First-principles data

With Boltzmann equation in the hybrid HSE06, we obtain for CuO2Y in P-6m2 (temperature: 300) a directionally averaged HSE06 κL at 300 K of 12.8 W m-1 K-1, a min. principal κL (300 K, BTE, HSE06) of 9.87 W m-1 K-1, a κph anisotropy ratio (max/min, 300 K, HSE06-BTE) of 1.89, a mean frequency-normalised phonon linewidth at 300 K from HSE06 Boltzmann transport of 3.41 % and a wave-like tunneling fraction of κL at 300 K from the Boltzmann transport equation with HSE06 of 1.31 %.